Simulation summary

According to DFT (r2SCAN), Ni2La2SbAs (P-6m2) has a states at the Fermi level per eV per atom of its element (La 5d) of 0.61, a states at the Fermi level per eV per atom of its element (La 4f) of 0.043, a states at the Fermi level per eV per atom of its element (Ni 3d) of 0.22, a states at the Fermi level per eV per atom of its element (Sb 5s) of 0.004, a states at the Fermi level per eV per atom of its element (Sb 5p) of 0.17 and a states at the Fermi level per eV per atom of its element (As 4s) of 0.002.
According to r2SCAN+rVV10, Ba2PtBi2 (C2/m) has a states at the Fermi level per eV per atom of its element (Ba 5d) of 0.27, a states at the Fermi level per eV per atom of its element (Pt 5d) of 0.35, a states at the Fermi level per eV per atom of its element (Bi 6s) of 0.018 and a states at the Fermi level per eV per atom of its element (Bi 6p) of 0.49.
According to DFT (r2SCAN), Np3Si2 (P4/mbm) has a states at the Fermi level per eV per atom of its element (Np 6d) of 0.55, a states at the Fermi level per eV per atom of its element (Np 5f) of 0.58 and a states at the Fermi level per eV per atom of its element (Si 3p) of 0.16.
At the DFT (r2SCAN) level, cubic perovskite BaGeO3 shows a states at the Fermi level per eV per atom of its element (Ba 5d) of 0.00, a states at the Fermi level per eV per atom of its element (Ge 4s) of 0.00, a states at the Fermi level per eV per atom of its element (Ge 4p) of 0.00 and a states at the Fermi level per eV per atom of its element (O 2p) of 0.011.